diopside (CaMgSi2O6) (C2/c), (110) surface / r²SCAN+rVV10 / ionization potential 7.36 eV
manganese(II) tungstate (P2/c, #13) / r²SCAN+U / energy of formation -2.25 eV per atom [experimental value: formation enthalpy = -1305 kJ/mol, or -2.254 eV/atom (monoclinic, 298 K)]
CsLi2Au4 (P4/mmm, #123) / PBEsol / net moment 0.00 μB per atom
Ni6RhCu (Fm-3m) / r²SCAN / largest atomic moment 0.78 μB / magnetisation 0.66 T / size of the spin polarisation at Fermi level 68 % / lead of parallel spins over the best other order 42 meV per magnetic atom